According to r²SCAN, V₃GaN (vanadium gallium nitride) in Cmcm, orthorhombic has a density of 6.64 g/cm³, an energy above competing phases of 4 meV/atom, a cohesive energy of 5.10 eV/atom and a states at Fermi level of 0.49 per eV per atom. As measured, Ni2P2O7 (C2/m) has a density of 4.1698 g/cm³ (β, single crystal, 853 K, X-ray density, high-temperature Weissenberg X-ray). According to r2SCAN+U+rVV10, beta-dinickel diphosphate has a density of 4.22 g/cm³ and an energy above competing phases of 11 meV/atom. At the r²SCAN level, NaCaVO4 in Cmcm shows a density of 3.05 g/cm³, an energy above competing phases of 13 meV/atom and a cohesive energy of 5.59 eV/atom. At the r²SCAN level, WAl₆Ge (tungsten aluminum germanide) in Pm3̄, cubic shows a density of 5.57 g/cm³, an energy above competing phases of 50 meV/atom, a cohesive energy of 4.26 eV/atom and a states at Fermi level of 0.31 per eV per atom. At the r²SCAN level, Heusler ScPd₂Al in Fm3̄m, cubic (ISPIN = 1) shows a density of 7.37 g/cm³ and a states at Fermi level of 0.466 per eV per atom. Experiment gives Na2SO4 (Fddd) a cohesive energy of 687.7 kcal/mol, or 4.26 eV per atom (standard atomization enthalpy). Experiment gives Na2SO4 (thenardite, Fddd) a density of 2.698 g/cm³. At the r²SCAN level, Na2SO4 in Pnma shows a density of 2.73 g/cm³, an energy above competing phases of 6 meV/atom and a cohesive energy of 4.32 eV/atom. According to r²SCAN, Ti₃Se₄ (titanium selenide) in Cmmm, orthorhombic (ISPIN = 1) has a density of 5.57 g/cm³, a cohesive energy of 4.70 eV/atom and a states at Fermi level of 0.857 per eV per atom. According to r²SCAN, Th₃GeSi in Cmmm, orthorhombic has a density of 10.12 g/cm³, an energy above competing phases of 1 meV/atom, a cohesive energy of 5.99 eV/atom and a states at Fermi level of 0.82 per eV per atom. Experiment gives Ag2Cr2O7 (P-1) a density of 4.77 g/cm³ (298 K). According to r²SCAN, Ag2Cr2O7 in P-1 has a density of 4.91 g/cm³, an energy above competing phases of -18 meV/atom and a cohesive energy of 4.33 eV/atom. According to r2SCAN+rVV10, Ga₈BiAs₇ (gallium bismuth arsenide) in F4̄3m, cubic has a density of 5.70 g/cm³ and a cohesive energy of 3.36 eV/atom. At the r²SCAN level, Nd6RuO12 in R-3 shows a density of 6.69 g/cm³ and an energy above competing phases of 36 meV/atom. According to r²SCAN, RbKS (rubidium potassium sulfide) in Pnma, orthorhombic has a density of 2.67 g/cm³, an energy above competing phases of -8 meV/atom and a cohesive energy of 2.76 eV/atom. At the r²SCAN level, V₃P (vanadium phosphide) in P4₂/n, tetragonal shows a density of 5.99 g/cm³, an energy above competing phases of -82 meV/atom, a cohesive energy of 5.09 eV/atom and a states at Fermi level of 0.64 per eV per atom. According to r²SCAN, intermetallic FeCo₄In₅ in P4/mmm, tetragonal has a density of 9.24 g/cm³, an energy above competing phases of 259 meV/atom, a cohesive energy of 3.35 eV/atom and a states at Fermi level of 0.32 per eV per atom. Experiment gives SrWO4 (I41/a) a density of 6.354 g/cm³ (scheelite). According to r²SCAN, scheelite SrWO4 in I41/a has a density of 6.33 g/cm³, an energy above competing phases of -122 meV/atom and a cohesive energy of 6.41 eV/atom. According to r2SCAN+U, LuWO₄ (lutetium tungsten oxide) in P2/c, monoclinic has a density of 9.93 g/cm³ and an energy above competing phases of 9 meV/atom.